r2SCAN meta-GGA run on Na2 O7 Se2(100) surface (P1̄) finished: surface energy = 0.17 J/m²
r2SCAN+rVV10 run on Ba3Bi2MgO9 (P63/mmc), (11-23) surface (remark: may be polar) finished: surface energy = 1.28 J/m²
r2SCAN+rVV10 run on rocksalt gallium monotelluride(111) surface (Fm3̄m) finished: surface energy = 0.39 J/m²
r2SCAN meta-GGA run on Ba24 Ni1 O40 Sn7(021) surface (I4̄) finished: surface energy = 0.62 J/m²
r2SCAN+rVV10 run on Zn5Te4Se (Imm2), (110) surface finished: surface energy = 0.61 J/m²
r2SCAN+rVV10 run on Hg1 Mg1 Te2(112̄0) surface (R3m) finished: surface energy = 0.36 J/m²
r2SCAN meta-GGA run on Ga2 La3 Ni2(210) surface (Pbcm), non-spin-polarized finished: surface energy = 1.01 J/m²
r2SCAN+rVV10 run on Al2 Fe3 Si3(011) surface (P1̄), non-spin-polarized finished: surface energy = 2.35 J/m²